Calculated properties

Task: estimate the RPA+ on r²SCAN's orbitals result for Pd migration by the interstitial mechanism in BN (zinc-blende, charge +2, unpaired electrons: 2) (remark: If the spin changes on the way, to 0 unpaired electrons, the barrier in r2SCAN could be as low as 2.29 eV; In HSE06 the form with 0 unpaired electrons is 0.10 eV lower, and its own barrier is 2.36 eV; The program warned of lost_moment; this method missed its lab check).
Answer: 3D migration barrier 2.23 eV

Task: estimate the CCSD(T) embedded in RPA+ result for migration of the Ru interstitial in 3C-silicon carbide (charge state +2) (remark: this method missed its lab check).
Answer: 3D migration barrier 3.56 eV

Task: estimate the HSE06 result for migration of the In interstitial in corundum alumina (charge state +3) (remark: r2SCAN's value in the smaller cell, where this and the later corrections are taken, differs from the larger cell's by 0.22 eV; this method missed its lab check).
Answer: 3D migration barrier 3.28 eV